DFT results

formula, space group, system, functional, remark, result
Sr3Sn2O7, #63, "Ag at the Sn position, 1-in-8 replacement", mBEEF, -, total magnetization of the cell 1 μ_B; largest single-site spin moment (m_max) 0.339 μ_B
TiTaO4, #14, "neutral Ti vacancy defect, 36-atom supercell", HISS, -, total magnetization of the cell 2 μ_B
Mg2Ac4Ni2O11N, #6, short dopant–dopant distance, BEEF-vdW, "doubtful: the moment doesn't fit the electron count, so bands are partly filled on this k-mesh", total magnetization of the cell 1.878 μ_B; largest single-site spin moment (m_max) 0.598 μ_B
WAlO4, #12, "Br at the O position (site 2 of 3), 1-in-24 replacement", BEEF-vdW, -, total magnetization of the cell 1.001 μ_B; largest single-site spin moment (m_max) 0.285 μ_B
SrCu3O4, Cmmm, "neutral Sr-on-Cu antisite (site 2 of 2), 32-atom cell", r2SCAN, doubtful, total magnetization of the cell 3 μ_B; largest single-site spin moment (m_max) 0.584 μ_B
β-Sr2SiO4, -, "Mg at the Si position, 1-in-4 replacement", r2SCAN, -, total magnetization of the cell 2 μ_B; largest single-site spin moment (m_max) 0.609 μ_B
YSc3In2N6, #164, "neutral N vacancy defect (next to 3 In and 3 Y), 36-atom supercell", HSE06, doubtful, total magnetization of the cell 0.500 μ_B; largest single-site spin moment (m_max) 0.058 μ_B
La2PbCl2, P-3m1, "neutral Cl-on-Pb antisite, 30-atom cell", rVV10, -, total magnetization of the cell 0.902 μ_B; largest single-site spin moment (m_max) 0.065 μ_B
Ga3SeS2, -, "Cd substituting for Ga (site 4 of 6) in a sheet, 1 in 18", r2SCAN, -, total magnetization of the cell 1 μ_B; largest single-site spin moment (m_max) 0.118 μ_B
1T-PtS2, P-3m1, "Ru substituting for Pt, 1 in 9", PBEsol, doubtful, total magnetization of the cell 0.418 μ_B; largest single-site spin moment (m_max) 0.191 μ_B
K2Ca2SbBi, P4mm, "neutral K vacancy (next to 1 Sb), 24-atom cell", PBEsol, "doubtful: the moment doesn't fit the electron count, so bands are partly filled on this k-mesh", total magnetization of the cell 0.747 μ_B; largest single-site spin moment (m_max) 0.074 μ_B
Ga2S2Te, #109, "Br at the Te position, 1-in-6 replacement", LDA, doubtful, total magnetization of the cell 0.000 μ_B; largest single-site spin moment (m_max) 0.000 μ_B
Al4CN2O, #121, "P at the C position, 1-in-5 replacement", LDA, doubtful, total magnetization of the cell 0.001 μ_B; largest single-site spin moment (m_max) 0.000 μ_B
Na5H4F, R-3m, "neutral Na interstitial, 30-atom cell", PBEsol, doubtful, total magnetization of the cell 0.125 μ_B; largest single-site spin moment (m_max) 0.005 μ_B
BeY3CrS7, #173, "neutral Cu interstitial defect, 24-atom supercell", r2SCAN+rVV10, not the ground state, total magnetization of the cell 7 μ_B; largest single-site spin moment (m_max) 3.058 μ_B
KScS2, #166, "P at the S position, 1-in-14 replacement", PBEsol, "doubtful: the moment doesn't fit the electron count, so bands are partly filled on this k-mesh", total magnetization of the cell 0.556 μ_B; largest single-site spin moment (m_max) 0.215 μ_B